Ruddlesden-Popper Sr4Ti3O10, (001) film at +0.5% biaxial strain, space group I4/mmm, the ideal Ruddlesden-Popper cell's axes a ≤ b
functional: PBEsol on r2SCAN+rVV10 geometries
remark: this method missed its lab check
optical permittivity along a: 5.74
optical permittivity along b: 5.74
optical permittivity along c: 5.52

gas-phase reaction Mo(EtCp)(CO)2(NO) + NH3 → Mo(NH2)(CO)2(NO) + EtCpH
functional: transition-state theory on ωB97M(2)//PBE0-D3(BJ)
remark: not checked against measurements; the saddle lies below the separated products; the barrier from the reactants' complex may be much higher
log10 of the rate per molecule in s⁻¹ under 100 Pa of the co-reactant (200 °C): -17.7
log10 of the rate per molecule in s⁻¹ under 100 Pa of the co-reactant (300 °C): -14.2
log10 of the rate per molecule in s⁻¹ under 100 Pa of the co-reactant (400 °C): -11.7

non-defect Si–Si bond near the interface of Si(001) covered by Si4O5N2, 0.1 Å into the amorphous Si4O5N2 from interface 2, total charge 0, reaction: Si-Si + H2 → Si-H + H-Si
functional: RPBE
remark: one path at one site in one model; not checked against measurements
energy of the initial state relative to the neutral site alone and H2 in the gas: 0.56 eV
energy of the final state relative to the neutral site alone and H2 in the gas: 1.64 eV

Si, Fe_i-In_Si, charge 0, spin 3/2, about C2v symmetry, nucleus: Si with 4 Si at 2.35 to 2.36 Å, 5.95 Å from the atom with the most spin, mean of 2 alike
functional: hybrid DFT (HSE06)
net spin on the atom (in its Voronoi cell): 0.010 electrons
net s spin on the atom (in its PAW sphere): 0.001 electrons
net p spin on the atom (in its PAW sphere): 0.003 electrons

one extra Sr atom in organosilicate glass (SiCOH) with a 1:1 methyl:Si ratio, charge state +1, averaged over the lowest-energy site in each cell
functional: DFT (r2SCAN)
remark: this method missed its lab check; the glass is a bond-switching model
distance from Sr to its nearest atom: 2.47 Å

gas-phase reaction WBr6 → WBr5 + Br
functional: a collision-limit estimate on PBE0-D3(BJ)
remark: not checked against measurements; spin-orbit coupling is treated only roughly
log10 of an upper bound on the high-pressure rate constant in s⁻¹ (200 °C): 2.6
log10 of an upper bound on the high-pressure rate constant in s⁻¹ (300 °C): 5.2
log10 of an upper bound on the high-pressure rate constant in s⁻¹ (400 °C): 7.0

α-cristobalite SiO2(101) surface with 4.9 single silanol groups per nm², band of the O-H stretch of hydrogen-bonded OH bonded to Si (the lower in wavenumber of 2 such; one mode per cell) at the reacting site after the step O-H* + SiPh(OMe)3 → O-SiPh(OMe)2* + MeOH, lateral cell size 1.6 nm²
functional: DFT-PBEsol
remark: not checked against measurements; the product may have lower forms; rough, from few k-points
infrared intensity (per cell, summed over both in-plane directions): 1600 km/mol

Al3Sc (space group Pm-3m), Ru_Al, chemical potentials bounded by the elemental phases or spontaneous vacancy formation, competing compounds not considered
functional: PBEsol on r2SCAN geometries
remark: not checked against measurements
solution energy (Al-rich, Ru from bulk Ru): -0.36 eV
solution energy (Sc-rich, Ru from bulk Ru): -0.99 eV

single K atom on free-standing monolayer 1H-WS2 with a V_WS6 vacancy complex (one W and its six S neighbours missing)
functional: RPBE on r2SCAN+rVV10 geometries
remark: not checked against measurements; the empty opening is metastable; leaving the opening costs more
barrier to pass through the sheet from where it lands: 1.53 eV

Nd-doped Pbcn HfO2 (6.25 cat.% Nd) with compensating O vacancies on 1.56% of O sites, fully relaxed Hf30Nd2O63 supercell, one special quasi-random structure
functional: r2SCAN+rVV10
remark: not checked against measurements
shortest edge of the pseudocubic cell: 4.968 Å
middle edge of the pseudocubic cell: 5.208 Å
longest edge of the pseudocubic cell: 5.649 Å

oxygen-deficient ferroelectric o-phase Hf0.5Zr0.5O2 (Pca2_1), uncompensated, O-site vacancy fraction 1.56%, film orientation (001), biaxial strain -2%, one Hf16Zr16O63 SQS, switching path: uniform, via tetragonal
functional: DFT-PBEsol
remark: not checked against measurements
switching barrier: 58.7 meV per formula unit
energy of the reversed state relative to the start, with the dopants left in place: -0.2 meV per formula unit
spontaneous polarization (half the charge switched along c): 61.2 μC/cm²

gas-phase dissociation GaMe(OMe)2⁺ (rearranged) → GaMe(OMe) + OCH3⁺ (rearranged)
functional: ωB97M-V//ωB97X-D3(BJ)
remark: not checked against measurements
dissociation energy at 0 K: 2.45 eV

TaCl3Br⁻ formation by electron attachment to gas-phase TaCl3Br2 with loss of a neutral bromine atom
functional: r2SCAN-D4//ωB97X-D3(BJ)
remark: not checked against measurements; a ground state's spin is unsure
thermochemical threshold energy at 0 K: 1.31 eV

GeFCl + F channel of gas-phase GeF2Cl dissociation
functional: ωB97M-V//ωB97X-D3(BJ)
remark: not checked against measurements
bond dissociation energy at 0 K: 2.97 eV

amorphous-phase InGaZnO4, In atom (neighbours O at 2.03, 2.12 and 2.21 Å; nearest metal Ga at 3.00 Å; 3.94 Å from the defect) with the most spin in its sphere at an O vacancy holding one H (charge 0; as H on metal; the missing O was bonded to 3 In and 1 Zn; nearest metals In at 2.1 Å, Zn at 2.3 Å, In at 2.5 Å, In at 2.8 Å and Ga at 3.0 Å)
functional: LAK on r2SCAN geometries
remark: a learned potential made the glass; this form is never the stable one in HSE06
net s spin on the atom (in its PAW sphere): 0.214 electrons
net p spin on the atom (in its PAW sphere): 0.100 electrons
net d spin on the atom (in its PAW sphere): -0.008 electrons

gaseous BMe3(NMe3), name: trimethyl(trimethylamine)boron
functional: binary-encounter-Bethe (BEB) theory on Hartree-Fock orbitals with an ωB97M-V threshold
remark: not checked against measurements
electron-impact ionization rate coefficient (Maxwellian electrons, kT = 2 eV): 4.9e-16 m³/s
electron-impact ionization rate coefficient (Maxwellian electrons, kT = 3 eV): 3.9e-15 m³/s
electron-impact ionization rate coefficient (Maxwellian electrons, kT = 5 eV): 2.7e-14 m³/s
electron-impact ionization rate coefficient (Maxwellian electrons, kT = 10 eV): 1.4e-13 m³/s

TaSi2 (space group P6222), Ag diffusion via vacancies, on the Si sublattice, in a pair with one Si vacancy
functional: RPBE on r2SCAN geometries
remark: not checked against measurements
solute-vacancy binding energy (positive if they attract): 0.05 eV

amorphous Si2N2O with 1.7 NH2, 3.4 OH and 3.4 NH per nm², reaction O-H* + PCl3 → O-PCl2* + HCl, 1.18 nm² cell
functional: optB88-vdW//r2SCAN+rVV10
remark: not checked against measurements; its edge-sharing tetrahedra may be unusually reactive; one patch of a glass that a learned potential made; the adsorbed by-product has given its proton to another atom; the slab has a lower form
reaction energy (from the separated reactants to the adsorbed products): -1.31 eV
desorption energy of the gaseous product: 0.90 eV

the reaction CCHCHCC* → CHCC* + CHC* on Al/Ni-terminated NiAl(110)
functional: harmonic transition-state theory on RPBE//rev-vdW-DF2
log10 of the forward rate constant in s⁻¹ (200 °C): -4.8
log10 of the forward rate constant in s⁻¹ (300 °C): -1.7
log10 of the forward rate constant in s⁻¹ (400 °C): 0.5
log10 of the backward rate constant in s⁻¹ (300 °C, per site at unit coverages): 7.6

first transition state in the aqueous cleavage of the Si-O bond of Si(OH)2-O in the ring Si(OH)2O(SiH2O) (a cluster model of strained SiO2) by acid hydrolysis with H3O⁺, 3 further explicit waters, etchant at 1 mol/L, associative path; at this point: Si-O forms
functional: ωB97M-V/SMD//B3LYP-D4
Si-O Wiberg bond order (bond to the leaving group): 0.63
intrinsic atomic orbital charge on the central Si: 1.92 e
intrinsic atomic orbital charge on the leaving O: -1.01 e
Si-O Wiberg bond order (forming bond): 0.09

fluorite-type LaH2 (space group Fm-3m), structure optimized with r2SCAN
functional: hybrid DFT (HSE06)
ballistic conductance per area (across the (001) plane): 0.405 ×10¹⁵ S/m²
ballistic conductance per area (across the (110) plane): 0.424 ×10¹⁵ S/m²
ballistic conductance per area (across the (111) plane): 0.449 ×10¹⁵ S/m²

third transition state in the aqueous cleavage of the Ge-Ge bond of GeH(GeH3)F-GeH3 (a cluster model of germanium) by HF, 3 further explicit waters, etchant at 1 mol/L, associative path; at this point: 2 H transfers
functional: ωB97M-V/SMD//B3LYP-D4
intrinsic atomic orbital charge on the central Ge: 1.14 e
intrinsic atomic orbital charge on the leaving Ge: -0.36 e

amorphous Si3N4 surface with 4.3 NH2 nm⁻² and 4.3 NH nm⁻², reaction N-H* + Hf(MeCp)2Me2 → N-Hf(MeCp)2Me* + CH4 (Hf(MeCp)2Me2 = dimethylbis(methylcyclopentadienyl)hafnium) at a full inhibitor layer of acetic acid (bound by AcOH + NH2* → C2H3O2* + NH3; 4.3 per nm²), lateral cell area: 1.16 nm²
functional: r2SCAN+rVV10
remark: not checked against measurements; its edge-sharing tetrahedra may be unusually reactive; one patch of a glass that a learned potential made; the slab has a lower form
transition-state energy (relative to the separated reactants): 1.63 eV
activation barrier (from the adsorbed state): 2.56 eV
shift of the transition-state energy by the inhibitor (inhibited less uninhibited surface, each at its best site): 1.52 eV

OH-terminated amorphous Al2O3 (7.2 OH nm⁻²), reaction EtSH → SEt* + H* (by S-H scission; EtSH = ethanethiol), lateral cell area: 1.11 nm²
functional: ωB97M-V//r2SCAN+rVV10
remark: r2SCAN+rVV10 missed its lab check on barriers; one patch of a glass that a learned potential made; the slab has a lower form
activation barrier (from the adsorbed state): 0.80 eV
transition-state energy (relative to the separated reactants): -0.06 eV

free-standing slab model of the (110) surface of polar orthorhombic Pmn2_1 HfO2 containing 3 cation layers, pristine surface, indexed using lattice parameters 3.4, 5.1 and 3.8 Å
functional: r2SCAN on r2SCAN+rVV10 geometries
remark: not checked against measurements
surface energy (mean of both faces): 1.41 J/m2
energy relative to the bulk monoclinic (P21/c) phase: 811.1 meV per cation
energy of the crystal that it was cut from relative to the bulk monoclinic (P21/c) phase: 125.0 meV per cation
magnitude of the difference between its faces' vacuum levels: 0.00 eV

Ag substituting for Si at the Σ11 (113)[1-10] symmetric tilt grain boundary in fluorite CoSi2, one solute atom per 0.94 nm²
functional: DFT-PBEsol
remark: not checked against measurements; the fracture surfaces are metastable
Rice-Wang change in the work of separation per solute atom (negative if embrittling) (solute at its most stable site on either fracture surface): -0.63 eV

(410) symmetrical tilt boundary (Σ = 17, [001] axis) in f.c.c. Au
functional: DFT (r2SCAN)
shortest Au-Au distance: 2.70 Å

gaseous FeI3, name: iron triiodide
functional: ωB97M-V//ωB97X-D3(BJ)
change in the cation's energy on relaxing from the neutral's geometry (the cation is rearranged): -0.56 eV
change in the anion's energy on relaxing from the neutral's geometry: -0.23 eV

otherwise bare Ge(001)-(2×1), reaction SiH3* → SiH2* + H* (decomposition of an adsorbed fragment; the group's H moves to a surface Ge atom that is bonded to its site, and its Si atom bonds to a surface Ge atom that is bonded to its site) at neighbouring atoms of two dimers in one row (Ge-SiH3 and Ge-H), 2.56 nm² slab cell
functional: RPBE//r2SCAN+rVV10
remark: not checked against measurements; a state with two lone dangling bonds may have a lower, spin-polarized form
reaction energy: 0.50 eV

decomposition of surface-bound CH2CHCC to surface-bound CHCHCC and hydrogen adatom on Mo(111)
functional: harmonic transition-state theory on r2SCAN+rVV10//rev-vdW-DF2
remark: the same calculation in rev-vdW-DF2 missed its lab check on barriers
log10 of the forward rate constant in s⁻¹ (200 °C): 6.5
log10 of the forward rate constant in s⁻¹ (300 °C): 7.6
log10 of the forward rate constant in s⁻¹ (400 °C): 8.4
log10 of the backward rate constant in s⁻¹ (300 °C, per site at unit coverages): 3.9

pair of neutral Ag and Pt atoms in vacuum, ΔE = E_pair − ΣE_atom, lowest electronic state identified
functional: scalar-relativistic MP2
remark: not checked against measurements
interaction energy (0.9 Å apart): 448.9 eV
interaction energy (1 Å apart): 279.8 eV

TiAlN2 (space group I41/amd), Ag diffusion via vacancies, ordered alloy, substitutional on the N site, paired with a N vacancy
functional: DFT (r2SCAN)
Bader charge of Ag (in the lowest state): -1.64 e
magnetic moment of Ag (in the lowest state): 0.01 μB
relaxation volume (in the lowest state): 16.7 Å³
shortest Ag-Al distance (in the lowest state): 2.21 Å
shortest Ag-Ti distance (in the lowest state): 2.37 Å
shortest Ag-N distance (in the lowest state): 2.79 Å